DFT results

According to r2SCAN meta-GGA, the (211) surface of HfNi4As2 [P42/mnm] (no spin) has a surface energy σ of 1.46 J/m2.

According to r2SCAN meta-GGA, ScHfSn [P63/mmc, no. 194] has a crystal density of 8.75 g cm⁻³, an energy relative to the most stable decomposition products of 113 meV atom⁻¹, a cohesive energy (E_coh) of 5.00 eV atom⁻¹ and an electronic density of states at the Fermi level N(EF) of 1.01 per eV per atom.

At the Boltzmann equation in r²SCAN level, CsGaP [Immm, no. 71] shows a r2SCAN BTE coherent share of κ_lat at 300 K of 3.58 % and a mean relative spectral width of the phonon modes at 300 K from Boltzmann transport theory at the r²SCAN level of 3.12 %.

At the r2SCAN meta-GGA level, TcNi2 [Immm, no. 71] shows a crystal density of 10.25 g cm⁻³, an energy relative to the most stable decomposition products of 70 meV atom⁻¹, a cohesive energy (E_coh) of 5.17 eV atom⁻¹ and an electronic density of states at the Fermi level N(EF) of 0.71 per eV per atom.